## Y2Cr2CSi2 in #12
r2SCAN+rVV10 results
density of electronic states g(E) within roughly 0.4 eV on either side of the Fermi level: 0.455 states/eV per atom

## La2ZnN2 in #139, O_N, site fraction 1/10
DFT-PBEsol results
remark: doubtful: the cells may differ in a second way, such as a distortion that only some of them made, so their differences needn't come from the stated change
density of electronic states g(E) within roughly 0.4 eV on either side of the Fermi level: 0.306 states/eV per atom

## ScIrCoB2 in #119
MS-B86bl results
density of electronic states g(E) within roughly 0.4 eV on either side of the Fermi level: 0.443 states/eV per atom

## Sc5Si3 in P63/mcm
AM05 results
density of electronic states g(E) within roughly 0.4 eV on either side of the Fermi level: 0.694 states/eV per atom

## CsCl-type PdAl, Pt_Al, x_Pt = 6.25%
DFT-r2SCAN results
density of electronic states g(E) within roughly 0.4 eV on either side of the Fermi level: 0.280 states/eV per atom

## Ti3Nb2Ru5 in #2
DFT-HSE06 results
density of electronic states g(E) within roughly 0.4 eV on either side of the Fermi level: 0.460 states/eV per atom

## Ca2PtNi3 in #166, Sr_Ca, site fraction 1/8
r2SCAN+SOC results
density of electronic states g(E) within roughly 0.4 eV on either side of the Fermi level: 0.736 states/eV per atom

## YNi3AlB in #191
DFT-PBEsol results
density of electronic states g(E) within roughly 0.4 eV on either side of the Fermi level: 0.607 states/eV per atom